{"formula": "β-Ga2O3", "sg": "C2/m", "case": "Mo on Ga's site, charge 0, spin 3/2, on the Ga site with 6 O at a mean 2.00 Å, about Cs symmetry, nucleus: Ga with 6 O at 1.93 to 2.08 Å, 3.09 Å from the atom with the most spin, mean of 2 alike", "xc": "DD-PBE0 on HSE06 geometries", "CQ(⁶⁹Ga) [MHz]": -7.36, "integrated spin magnetization in the atom's Voronoi volume [electrons]": 0.008}
{"formula": "wurtzite GaN", "sg": "P6_3mc", "case": "boron–iron complex (B_Ga–Fe_Ga), charge 0, spin 5/2, about C1 symmetry, nucleus: Ga with 4 N at 1.95 to 1.96 Å, 3.21 Å from the atom with the most spin", "xc": "PBEsol on HSE06 geometries", "CQ(⁶⁹Ga) [MHz]": 3.78, "integrated spin magnetization in the atom's Voronoi volume [electrons]": 0.013}